First-principles data

Mo(110)-(2×1) with 0.5 ML of O in threefold hollow sites, C atom (bonded to 2 C and S) of intact adsorbed PhSH, coverage = 0.89/nm2
functional: r2SCAN ΔSCF on r2SCAN+rVV10 geometries
remark: not checked against measurements
core-level C 1s binding-energy shift (relative to C bonded to 2 C and S in gaseous PhSH, after adding the adsorbate-free surface's work function): -0.95 eV
initial-state part of the C 1s shift (relative to C bonded to 2 C and S in gaseous PhSH, after adding the adsorbate-free surface's work function): 1.26 eV
final-state (screening) part of the C 1s shift (relative to C bonded to 2 C and S in gaseous PhSH, after adding the adsorbate-free surface's work function): -2.21 eV

tetragonal Cu4LaP3 (#129), relaxed using the r2SCAN functional
functional: r2SCAN + Boltzmann transport with a constant mean free path
remark: this method missed its lab check; a component's sign depends on the scattering that is assumed
ordinary RH (B ∥ a, B → 0, 295 K): 15.7 ×10⁻¹⁰ m³/C
295 K low-field ordinary Hall coefficient (B along c, electrons negative, holes positive): 2.46 ×10⁻¹⁰ m³/C
ordinary Hall effect (OHE) coefficient averaged over orientations at 295 K (weak field, negative for electrons): 11.3 ×10⁻¹⁰ m³/C

the reaction RuO2* → RuO* + O* on Al-terminated RuAl(100) precovered with 20.5 O per nm², 1.07 nm² cell
functional: harmonic transition-state theory on RPBE//rev-vdW-DF2
remark: the surface itself rearranges; the layer rearranges into a higher form than its reference, and a lower one may exist; an adsorbed state may be short-lived; the layer has a lower arrangement that the search missed; may include a further rebuilding of the surface; no saddle, and the path may rise further
log10(kf/s⁻¹) at 200 °C: -9.9
log10(kf/s⁻¹) at 300 °C: -6.0
log10(kf/s⁻¹) at 400 °C: -3.2
log10 of the reverse reaction rate per site in s⁻¹ at unit coverages and 300 °C: -36.7

inward migration of atomic oxygen at the (111) surface of iridium, 1.7 oxygen atoms nm⁻², surface to subsurface (depth ≤ 2.15 Å), most stable site in each region
functional: RPBE + harmonic transition-state theory on rescaled rev-vdW-DF2 geometries and vibrations
log10 k (k in s⁻¹) at 200 °C: -19.5
log10 k (k in s⁻¹) at 300 °C: -13.9
log10 k (k in s⁻¹) at 400 °C: -9.9

cubic Cu (#225), Cu-site P at the energy barrier top for 1/2[1-10] shear on (110)
functional: PBEsol on r2SCAN geometries
remark: not checked against measurements
E_seg at the site nearest the fault plane, negative for binding: -0.635 eV

uncovered Ru(0001) surface, reaction TiCl4 → TiCl3* + Cl* (dissociative adsorption), periodic surface cell, 1.01 nm²
functional: RPBE//r2SCAN+rVV10
remark: r2SCAN+rVV10 missed its lab check on barriers; a higher saddle may lie on the way; other bonds change too; the saddle covers only a later part of the step
Ea (relative to the adsorbed state): 0.18 eV
apparent barrier referenced to separated reactants: -0.72 eV
reverse reaction barrier: 0.22 eV

crystalline InGaZnO4 (R3m) at a substitutional Nb doping level of 1.4×10²¹/cm³ (Zn-site fraction 11.1%), Ga and Zn ordered into separate layers, periodic impurities in the neutral charge state, lattice vectors from r2SCAN before doping, SOC off
functional: LAK on r2SCAN geometries
remark: not checked against measurements
root-mean-square matrix element for electron scattering by dopants, multiplied by the cell volume, at wavevector transfer 0.73 Å⁻¹ and 1.51 eV from the band edge: 10 eV Å³

cubic Co (#225), isolated 2.2 nm thick (111) slab, 11 monolayers, 300 K, transport along [1-21]
functional: DFT-PBEsol
remark: not checked against measurements
ballistic electrical conductance per unit transverse length: 36.3 G₀/nm
Sharvin conductance per unit area: 1.28 ×10¹⁵ S/m²
conductance per unit cross section relative to bulk in the ballistic limit: 0.763
fraction of bulk conductivity at the same constant scattering time: 0.778
majority-spin fraction of the ballistic conductance: 38 %